Calculated properties

Mg$_{6}$ZrO$_{8}$ [Fm$\bar{3}$m]
functional: HSE06
calculated min. direct gap: 6.27 eV
calculated electronic band gap E$_{g}$ with SOC included: 6.20 eV

NaMnScTe$_{3}$ [Cmcm]
functional: HSE06
calculated min. direct gap: 1.83 eV
calculated electronic band gap E$_{g}$ with SOC included: 1.62 eV

LiBaGaO$_{3}$ [Cmcm]
functional: HSE06
calculated min. direct gap: 4.89 eV
calculated electronic band gap E$_{g}$ with SOC included: 4.89 eV

CsTiBr3 [C2/m]
functional: HSE06
calculated min. direct gap: 2.43 eV

C$_{8}$H$_{6}$N$_{2}$O$_{2}$ [P$\bar{1}$]
functional: r²SCAN+rVV10
calculated min. direct gap: 2.18 eV

Ca$_{3}$PbTe$_{4}$ [Cmmm]
functional: HSE06
calculated min. direct gap: 2.79 eV
calculated electronic band gap E$_{g}$ with SOC included: 2.19 eV
calculated SOC-corrected minimum direct gap: 2.23 eV

Li$_{3}$CuZr$_{2}$S$_{6}$ [C2/m]
functional: HSE06
calculated min. direct gap: 1.39 eV
calculated electronic band gap E$_{g}$ with SOC included: 1.39 eV

C13H13ClN2OS [P-1]
functional: HSE06
calculated min. direct gap: 3.56 eV
calculated electronic band gap E$_{g}$ with SOC included: 3.49 eV

Fr$_{2}$NaYF$_{6}$ [Fm$\bar{3}$m]
functional: r²SCAN
calculated min. direct gap: 7.50 eV
calculated electronic band gap E$_{g}$ with SOC included: 7.16 eV
calculated SOC-corrected minimum direct gap: 7.16 eV

PbLu$_{2}$Te$_{4}$ [P2/m]
functional: HSE06
calculated min. direct gap: 1.81 eV
calculated electronic band gap E$_{g}$ with SOC included: 1.17 eV
calculated SOC-corrected minimum direct gap: 1.26 eV

Be$_{2}$C [Fm$\bar{3}$m]
functional: HSE06
calculated min. direct gap: 5.14 eV
calculated electronic band gap E$_{g}$ with SOC included: 1.91 eV

Rb3BeF5 [I4/mcm]
functional: HSE06
calculated min. direct gap: 8.20 eV
calculated electronic band gap E$_{g}$ with SOC included: 8.19 eV

K$_{4}$HCl$_{2}$F [P2/m]
functional: HSE06
calculated min. direct gap: 5.68 eV
calculated electronic band gap E$_{g}$ with SOC included: 5.36 eV

GeIrTe [P2$_{1}$/c]
functional: HSE06
calculated min. direct gap: 1.63 eV
calculated electronic band gap E$_{g}$ with SOC included: 1.32 eV
calculated SOC-corrected minimum direct gap: 1.69 eV

RbZnSbTe$_{3}$ [Cmcm]
functional: HSE06
calculated min. direct gap: 0.41 eV
calculated electronic band gap E$_{g}$ with SOC included: 0.07 eV
calculated SOC-corrected minimum direct gap: 0.36 eV

LiW$_{6}$CCl$_{18}$ [P1]
functional: r²SCAN+U
calculated min. direct gap: 1.33 eV
calculated electronic band gap E$_{g}$ with SOC included: 1.28 eV